Simulation summary

F⁻-induced Si–O bond scission in the SiO2 model cluster SiF3-OSiH3 in water, 3 further explicit waters, etchant at 1 mol/L, associative path / ωB97M-V/C-PCM//B3LYP-D4 (remark: this method missed its lab check; the change with temperature is unreliable; rough, as its top isn't a saddle) / log10 k (Eyring, per bond, k in s⁻¹, 80 °C, 1 M etchant) 5.0
aqueous cleavage of the B-O bond of B(OH)2-OSi(OH)3 (a cluster model of borosilicate glass) by HF2⁻ with NH4⁺, 3 further explicit waters, etchant at 1 mol/L, its parts already together, associative path / LC-ωPBE-D3(BJ)/SMD//B3LYP-D4 (remark: this method missed its lab check; the change with temperature is unreliable) / log₁₀(k_TST/s⁻¹) per bond (80 °C, [preassociated etchant] = 1 M) 4.4
rupture of the Mo–O bond of MoO2(OH)-OMoO2OH (a molecular model of MoO3) on attack by acetic acid in water, 3 further explicit waters, etchant at 1 mol/L, a path on which the metal first binds the new group / ωB97M-V/C-PCM//B3LYP-D4 (remark: this method missed its lab check; the change with temperature is unreliable; rough, as its top isn't a saddle; B3LYP-D4 and ωB97M-V disagree, so the saddle may be misplaced; the metal has fewer neighbors than in many solids, so may react far more easily than its film; the metal may hold too few waters; ωB97M-V's barriers on metals are below measured ones; forms with a further bridge, which can be much lower, were left out) / log10 k (Eyring, per bond, k in s⁻¹, 80 °C, 1 M etchant) -1.6
water-induced Si–O bond scission in aqueous Si(OH)F2-OSiH3 (a molecular model of SiO2), 3 further explicit waters, in pure water, associative path / DLPNO-CCSD(T)/CBS//B3LYP-D4 plus ωB97M-V/SMD solvation (remark: this method missed its lab check; the change with temperature is unreliable) / log10 k (Eyring, per bond, k in s⁻¹, 80 °C, pure water) 4.0 / log10 k (Eyring, per bond, k in s⁻¹, 160 °C, pure water) 3.9
aqueous GeH2(SiH3)-OH + HF2⁻ reaction (Ge–O cleavage, SiGe cluster model), 3 further explicit waters, etchant at 1 mol/L, associative path / r²SCAN-D4/SMD//B3LYP-D4 (remark: this method missed its lab check; the change with temperature is unreliable) / log10 k (Eyring, per bond, k in s⁻¹, 80 °C, 1 M etchant) 4.8
the aqueous cleavage of the B-O bond of B(OH)2-OPO(OH)2 (a cluster model of borophosphosilicate glass) by HF2⁻, 3 further explicit waters, etchant at 1 mol/L, associative path / r²SCAN-D4/SMD//B3LYP-D4 (remark: this method missed its lab check; the change with temperature is unreliable) / log10 k (Eyring, per bond, k in s⁻¹, 80 °C, 1 M etchant) 8.0
aqueous Si(GeH3)(OH)2-GeH3 + HCl reaction (Si–Ge cleavage, SiGe cluster model), 3 further explicit waters, etchant at 1 mol/L, its parts already together, direct path with no adduct / ωB97M-V/C-PCM//B3LYP-D4 (remark: this method missed its lab check; the change with temperature is unreliable; ωB97M-V's barriers for Ge and SiGe are far above those from measured etch rates) / log₁₀(k_TST/s⁻¹) per bond (80 °C, [preassociated etchant] = 1 M) -3.9
aqueous Ge(OH)3-SiH3 + HF reaction (Ge–Si cleavage, SiGe cluster model), 3 further explicit waters, etchant at 1 mol/L, associative path / ωB97M-V/C-PCM//B3LYP-D4 (remark: this method missed its lab check; the change with temperature is unreliable; ωB97M-V's barriers for Ge and SiGe are far above those from measured etch rates) / log10 k (Eyring, per bond, k in s⁻¹, 80 °C, 1 M etchant) -15.7
aqueous Ge–O cleavage reaction between F⁻ and Ge(OH)2F-OSiH3 (a molecular model of the oxide of SiGe), 3 further explicit waters, etchant at 1 mol/L, associative path / r²SCAN-D4/SMD//B3LYP-D4 (remark: this method missed its lab check; the change with temperature is unreliable) / log10 k (Eyring, per bond, k in s⁻¹, 80 °C, 1 M etchant) 6.4
aqueous cleavage of the Si-O bond of Si(CH3)3-OSi(OH)3 (a cluster model of a silylated oxide or low-k film) by acetic acid, 3 further explicit waters, etchant at 1 mol/L, associative path / r²SCAN-D4/SMD//B3LYP-D4 (remark: this method missed its lab check; the change with temperature is unreliable) / log10 k (Eyring, per bond, k in s⁻¹, 80 °C, 1 M etchant) -5.9
aqueous cleavage of the Ge-N bond of Ge(OH)3-NHGeH3 (a cluster model of germanium oxynitride) by acid hydrolysis with H3O⁺, 3 further explicit waters, etchant at 1 mol/L, associative path / PBE0-D3(BJ)/SMD//B3LYP-D4 (remark: this method missed its lab check; the change with temperature is unreliable) / log10 k (Eyring, per bond, k in s⁻¹, 80 °C, 1 M etchant) 6.3 / log10 k (Eyring, per bond, k in s⁻¹, 160 °C, 1 M etchant) 5.8
the aqueous cleavage of the Si-C bond of Si(CH3)3-CH3 (a cluster model of a low-k organosilicate) by F⁻, 3 further explicit waters, etchant at 1 mol/L, direct path with no adduct / LC-ωPBE-D3(BJ)/SMD//B3LYP-D4 (remark: this method missed its lab check; the change with temperature is unreliable; B3LYP-D4 and ωB97M-V disagree, so the saddle may be misplaced) / log10 k (Eyring, per bond, k in s⁻¹, 80 °C, 1 M etchant) -20.4
aqueous GaF2(H2O)-OGa(OH)2(H2O) + H3PO4 reaction (Ga–O cleavage, Ga2O3 cluster model), 3 further explicit waters, etchant at 1 mol/L, a path on which the metal first binds the new group / LC-ωPBE-D3(BJ)/SMD//B3LYP-D4 (remark: this method missed its lab check; the change with temperature is unreliable; the metal has fewer neighbors than in many solids, so may react far more easily than its film; the metal may hold too few waters; ωB97M-V's barriers on metals are below measured ones; forms with a further bridge, which can be much lower, were left out) / log10 k (Eyring, per bond, k in s⁻¹, 80 °C, 1 M etchant) 6.6 / log10 k (Eyring, per bond, k in s⁻¹, 160 °C, 1 M etchant) 7.6
the aqueous oxidation of the Si-H bond of SiH2F-H by HO2⁻, 3 further explicit waters, etchant at 1 mol/L, multistep oxidation / r²SCAN-D4/SMD//B3LYP-D4 (remark: this method missed its lab check; the change with temperature is unreliable) / log10 k (Eyring, per bond, k in s⁻¹, 80 °C, 1 M etchant) 7.6
the aqueous cleavage of the Si-Ge bond of Si(GeH3)F2-GeH3 (a cluster model of SiGe) by F⁻, 3 further explicit waters, etchant at 1 mol/L, associative path / LC-ωPBE-D3(BJ)/SMD//B3LYP-D4 (remark: this method missed its lab check; the change with temperature is unreliable; ωB97M-V's barriers for Ge and SiGe are far above those from measured etch rates) / log10 k (Eyring, per bond, k in s⁻¹, 80 °C, 1 M etchant) 1.6
the aqueous cleavage of the Si-O bond of Si(OH)F2-OSiH3 (a cluster model of SiO2) by HF2⁻, 3 further explicit waters, etchant at 1 mol/L, associative path / r²SCAN-D4/SMD//B3LYP-D4 (remark: this method missed its lab check; the change with temperature is unreliable) / log10 k (Eyring, per bond, k in s⁻¹, 80 °C, 1 M etchant) 8.4
aqueous-phase Ge–O bond scission by HF + H3O⁺ in the GeO2 model cluster Ge(OH)F2-OGe(OH)3, 3 further explicit waters, etchant at 1 mol/L, its parts already together, associative path / r²SCAN-D4/SMD//B3LYP-D4 (remark: this method missed its lab check; the change with temperature is unreliable) / log₁₀(k_TST/s⁻¹) per bond (80 °C, [preassociated etchant] = 1 M) 6.5
aqueous Sc(OH)2(H2O)-OSc(OH)2(H2O) + HF reaction (Sc–O cleavage, Sc2O3 cluster model), 3 further explicit waters, etchant at 1 mol/L, a path on which the metal first binds the new group / PBE0-D3(BJ)/SMD//B3LYP-D4 (remark: this method missed its lab check; the change with temperature is unreliable; the metal has fewer neighbors than in many solids, so may react far more easily than its film; the metal may hold too few waters; ωB97M-V's barriers on metals are below measured ones; forms with a further bridge, which can be much lower, were left out) / log10 k (Eyring, per bond, k in s⁻¹, 80 °C, 1 M etchant) 5.6
aqueous cleavage of the Ge-Ge bond of GeH2(GeH3)-GeH3 (a cluster model of germanium) by F⁻ with NH4⁺, 3 further explicit waters, etchant at 1 mol/L, its parts already together, direct path with no adduct / LC-ωPBE-D3(BJ)/SMD//B3LYP-D4 (remark: this method missed its lab check; the change with temperature is unreliable; ωB97M-V's barriers for Ge and SiGe are far above those from measured etch rates) / log₁₀(k_TST/s⁻¹) per bond (80 °C, [preassociated etchant] = 1 M) -13.0
the aqueous cleavage of the Si-O bond of SiF3-OSi(OH)3 (a cluster model of SiO2) by NH2OH (by its O), 3 further explicit waters, etchant at 1 mol/L, associative path / r²SCAN-D4/SMD//B3LYP-D4 (remark: this method missed its lab check; the change with temperature is unreliable; a lower path may exist) / log10 k (Eyring, per bond, k in s⁻¹, 80 °C, 1 M etchant) 6.8
aqueous Si(OH)3-NHCH3 + OH⁻ reaction (Si–N cleavage, SiCN cluster model), 3 further explicit waters, etchant at 1 mol/L, associative path / DLPNO-CCSD(T)/CBS//B3LYP-D4 plus ωB97M-V/SMD solvation (remark: this method missed its lab check; the change with temperature is unreliable; ωB97M-V's Si-N barriers are far below those from measured etch rates) / log10 k (Eyring, per bond, k in s⁻¹, 80 °C, 1 M etchant) 4.5
the aqueous cleavage of the Si-Si bond of Si(SiH3)2(OH)-SiH3 (a cluster model of silicon) by HO2⁻ (keeping its O-O bond), 3 further explicit waters, etchant at 1 mol/L, associative path / PBE0-D3(BJ)/SMD//B3LYP-D4 (remark: this method missed its lab check; the change with temperature is unreliable) / log10 k (Eyring, per bond, k in s⁻¹, 80 °C, 1 M etchant) 3.6
reaction in which HF cleaves the Ta–N bond of TaO(OH)2-NHTaO(OH)2, a model fragment of an oxidised tantalum nitride surface, in an aqueous medium, 3 further explicit waters, etchant at 1 mol/L, a path on which the metal first binds the new group / r²SCAN-D4/SMD//B3LYP-D4 (remark: this method missed its lab check; the change with temperature is unreliable; B3LYP-D4 and ωB97M-V disagree, so the saddle may be misplaced; a lower path may exist; the metal has fewer neighbors than in many solids, so may react far more easily than its film; the metal may hold too few waters; ωB97M-V's barriers on metals are below measured ones; forms with a further bridge, which can be much lower, were left out) / log10 k (Eyring, per bond, k in s⁻¹, 80 °C, 1 M etchant) -7.9
reaction GeH2(GeH3)-GeH3 + H2O (Ge-Ge cleavage, aqueous, Ge cluster model), 3 further explicit waters, in pure water, direct path with no adduct / ωB97M-V/C-PCM//B3LYP-D4 (remark: this method missed its lab check; the change with temperature is unreliable; rough, as its top isn't a saddle; ωB97M-V's barriers for Ge and SiGe are far above those from measured etch rates) / log10 k (Eyring, per bond, k in s⁻¹, 80 °C, pure water) -16.7 / log10 k (Eyring, per bond, k in s⁻¹, 160 °C, pure water) -12.5
the aqueous cleavage of the Si-N bond of Si(NH2)3-NHSi(OH)3 (a cluster model of silicon nitride) by HF with H3O⁺, 3 further explicit waters, etchant at 1 mol/L, its parts already together, associative path / r²SCAN-D4/SMD//B3LYP-D4 (remark: this method missed its lab check; the change with temperature is unreliable; probably overstates the barrier, as another protonated group would leave first; another path, with a much lower barrier, may be taken instead; ωB97M-V's Si-N barriers are far below those from measured etch rates) / log₁₀(k_TST/s⁻¹) per bond (80 °C, [preassociated etchant] = 1 M) 3.6
aqueous cleavage of the Si-F bond of Si(OH)3-F by water (helped by F⁻), 3 further explicit waters, etchant at 1 mol/L, associative path / r²SCAN-D4/SMD//B3LYP-D4 (remark: this method missed its lab check; the change with temperature is unreliable) / log10 k (Eyring, per bond, k in s⁻¹, 80 °C, 1 M etchant) 4.4
the aqueous cleavage of the Si-N bond of Si(NH2)2(OH)-N(SiH3)2 (a cluster model of silicon nitride) by HF, 3 further explicit waters, etchant at 1 mol/L, associative path / PBE0-D3(BJ)/SMD//B3LYP-D4 (remark: this method missed its lab check; the change with temperature is unreliable; probably overstates the barrier, as another protonated group would leave first; another path, with a much lower barrier, may be taken instead; ωB97M-V's Si-N barriers are far below those from measured etch rates) / log10 k (Eyring, per bond, k in s⁻¹, 80 °C, 1 M etchant) 2.5
aqueous GeH(SiH3)2-SiH3 + OH⁻ reaction (Ge–Si cleavage, SiGe cluster model), 3 further explicit waters, etchant at 1 mol/L, direct path with no adduct / ωB97M-V/C-PCM//B3LYP-D4 (remark: this method missed its lab check; the change with temperature is unreliable; ωB97M-V's barriers for Ge and SiGe are far above those from measured etch rates) / log10 k (Eyring, per bond, k in s⁻¹, 80 °C, 1 M etchant) -6.8
aqueous cleavage of the Sn-O bond of Sn(OH)3-OIn(OH)2(H2O) (a cluster model of an oxide of In, Ga, Zn or Sn, such as IGZO or ITO) by H3PO4, 3 further explicit waters, etchant at 1 mol/L, a path on which the metal first binds the new group / ωB97M-V/C-PCM//B3LYP-D4 (remark: this method missed its lab check; the change with temperature is unreliable; the metal has fewer neighbors than in many solids, so may react far more easily than its film; the metal may hold too few waters; ωB97M-V's barriers on metals are below measured ones; forms with a further bridge, which can be much lower, were left out) / log10 k (Eyring, per bond, k in s⁻¹, 80 °C, 1 M etchant) 2.9 / log10 k (Eyring, per bond, k in s⁻¹, 160 °C, 1 M etchant) 4.7
aqueous Si(OH)3-OSi(OH)F2 + OH⁻ reaction (Si–O cleavage, SiO2 cluster model), 3 further explicit waters, etchant at 1 mol/L, associative path / PBE0-D3(BJ)/SMD//B3LYP-D4 (remark: this method missed its lab check; the change with temperature is unreliable) / log10 k (Eyring, per bond, k in s⁻¹, 80 °C, 1 M etchant) 2.6
aqueous oxidation of the Si-Si bond of Si(SiH3)(SnH3)(OH)-SiH3 (a cluster model of SiGeSn) by HO2⁻, 3 further explicit waters, etchant at 1 mol/L, multistep oxidation / ωB97M-V/C-PCM//B3LYP-D4 (remark: this method missed its lab check; the change with temperature is unreliable; a lower path may exist) / log10 k (Eyring, per bond, k in s⁻¹, 80 °C, 1 M etchant) 5.2
aqueous Si–O bond cleavage by H2O, assisted by H3PO4, in the low-k organosilicate model cluster Si(OSiH3)(CH3)2-OSiH3, 3 further explicit waters, etchant at 1 mol/L, direct path with no adduct / LC-ωPBE-D3(BJ)/SMD//B3LYP-D4 (remark: this method missed its lab check; the change with temperature is unreliable) / log10 k (Eyring, per bond, k in s⁻¹, 80 °C, 1 M etchant) -3.3 / log10 k (Eyring, per bond, k in s⁻¹, 160 °C, 1 M etchant) -2.1